First-principles data

When GaIn2Sb3 (Cc) is calculated with RPBE (remark: doubtful: it includes the strain energy of another functional's geometry), the energy of formation is -0.15 eV/atom.

We ran DFT (PBEsol) on BaCaSn2O6 (P4/mmm) and found that its energy of formation is -2.24 eV/atom.

When BaInBi (P63/mmc) is calculated with WC, the energy of formation is -0.59 eV/atom.

When Ga2PAs (Pmn21) is calculated with PET-OMat-S+D3(BJ) (machine-learned potential), the energy of formation is -0.34 eV/atom.

We ran DFT (PBE) on VWS3Te (P3m1) (remark: doubtful: it includes the strain energy of another functional's geometry) and found that its energy of formation is -0.61 eV/atom.

When ZrWSe2Te2 (P2/m) is calculated with r2SCAN+SOC (remark: doubtful: it includes the strain energy of another functional's geometry), the energy of formation is -0.59 eV/atom.

We ran PET-OMat-S (machine-learned potential) on Ti4Sn2CN (P-3m1) and found that its energy of formation is -0.94 eV/atom.

When HgMgSeTe (P4/mmm) is calculated with DFT (PBEsol), the energy of formation is -0.52 eV/atom.